Simulation summary

When Mo4S2Se3Te3 (space group P3m1, #156) is calculated with hybrid DFT (HSE06), the computed highest occupied to lowest unoccupied eigenvalue gap is 0.054 eV.
We ran DFT (r2SCAN) on the Hf_Ti defect (next to 10 Si) in Ti4GeSi7 (space group C2, #5) (with 25% hafnium) and found that its unit-cell parameter a is 4.886 Å, its b is 8.370 Å, its c-axis lattice parameter is 8.651 Å, its mean distance between the dopant and its 10 nearest neighbours is 2.738 Å and its change in average atomic volume is 3.760 %.
We ran r²SCAN+D4 on a free-standing 2D crystal of tetradymite-type Sb2SeTe2 (thickness of 3 layers) and found that its VBM depth below vacuum is 4.67 eV.
We ran DFT (r2SCAN) on a neutral In-on-Ga antisite (next to 1 As and 3 Sb) in In2Ga2AsSb3 (space group P1) (32-atom cell) and found that its average outward displacement of the defect's nearest neighbors is 0.137 Å and its greatest distance moved by any host atom is 0.141 Å.
When the neutral Si_i defect in 4H-SiC (32-atom supercell, C-rich conditions) is calculated with PET-OMat-S (machine-learned potential), the E_f is 9.03 eV.
We ran SCAN on a free-standing 2D crystal of BiSb3Te6 and found that its VBM depth below vacuum is 5.04 eV.
When the (11-20) Al3Ir surface (space group P6_3/mmc, #194) (6.4 Å thick film) is calculated with DFT-PBEsol (remark: doubtful: it includes the strain energy of another functional's geometry), the γ_surf is 1.50 J/m².
When the La_Sr defect in AlAg2SrSb (space group I4mm, #107) (1 in every 5 substituted) is calculated with DFT-PBEsol (remark: doubtful: it includes the strain energy of another functional's geometry), the ΔE_sub is -0.30 eV.
When Pb3SnS4 (space group Pm-3m, #221) is calculated with SevenNet-l3i5 (machine-learned potential), the formation energy per atom is -0.51 eV/atom.
We ran PET-OMAD-S (machine-learned potential) on the (11-20) CsSbF6 surface (space group R-3, #148) (4.1 Å thick film) and found that its γ_surf is 0.07 J/m².
We ran DFT-PBE on the (100) Au5Pt surface (space group C2/m, #12) (7.1 Å thick film) and found that its E_vac − EF is 5.26 eV.
We ran DFT-PBE on Mg4KAsO3 (space group P-6m2, #187) and found that its harmonic mean of the directional hole effective masses is 0.818 m_e.
When the (11-20) GaBP2 surface (space group P3m1, #156) (7.0 Å thick film) is calculated with SCAN, the conduction band minimum below the vacuum level is 4.24 eV.
We ran SevenNet-0 (machine-learned potential) on the (001) ScBN2 surface (space group C2/m, #12) (14.6 Å thick film) and found that its γ_surf is 0.75 J/m².
When Sn3Pb5Se8 (space group P2/m, #10) is calculated with DFT-PBEsol, the unit-cell parameter a is 8.546 Å, the b is 6.065 Å and the c-axis lattice parameter is 9.529 Å.
We ran DFT-PBEsol on F substituting for O in AgAlO2 (space group P63/mmc) (1 in 16) and found that its ΔE_sub is 0.76 eV.
Measurements on GaP0.2As0.8 (alloy, F-43m) find a band gap of 1.67 eV (polycrystal, 1e+17 carriers per cm³, 300 K, direct, electroreflectance). When Ga5PAs4 (space group R3m, #160) is calculated with r²SCANh, the computed widest gap in the density of states around EF is 1.352 eV and the computed highest occupied to lowest unoccupied eigenvalue gap is 1.352 eV.
When a neutral Au vacancy in Au2Pb (space group Fd-3m) (24-atom cell) is calculated with DFT (r2SCAN), the average outward displacement of the defect's nearest neighbors is -0.051 Å and the greatest distance moved by any host atom is 0.087 Å.
We ran DFT-PBEsol on Zn2STe (space group P3m1) and found that its unit-cell parameter a is 4.036 Å, its c-axis lattice parameter is 6.643 Å, its theoretical density is 5.146 g/cm^3, its mean NN distance is 2.400 Å and its avg. distance from S to its 4 NNs is 2.392 Å.
We ran DFT-PBE on CoCu (space group P-6m2) and found that its unit-cell parameter a is 2.494 Å, its c-axis lattice parameter is 4.264 Å, its theoretical density is 8.857 g/cm^3, its mean NN distance is 2.494 Å and its min. internuclear distance is 2.494 Å.
We ran DFT-PBE on the neutral Zr_Ni defect (next to 1 Hf, 4 Sn and 3 Zr) in Sn2Ni2ZrHf (space group R3m, #160) (24-atom host supercell) (remark: doubtful: the moment doesn't fit the electron count, so bands are partly filled on this k-mesh) and found that its computed highest occupied to lowest unoccupied eigenvalue gap is 0.000 eV.
When the (11-20) TiSiC2 surface (space group P6_3mc, #186) (4.8 Å thick film) is calculated with DFT-PBE (remark: doubtful: the gap is so narrow that the bands may be crossed or inverted), the computed E_gap is 0.11 eV.
We ran PET-OMat-S (machine-learned potential) on the (10-10) hexagonal ReB2 surface (space group P6_3/mmc, #194) (5.0 Å thick film) and found that its γ_surf is 2.96 J/m².
When Al4Co6TiTa (space group Pmm2, #25) is calculated with DFT-PBE, the near-Fermi-level density of states (DOS, window half-width ≈ 0.4 eV) is 0.522 states/eV per atom, the spin polarization near the Fermi level is 30.63 %, the maximum site-projected spin moment is 0.611 μB and the mixing energy relative to TiCo3Al2 and TaCo3Al2 in the Pmma structure is -1.425 meV/atom.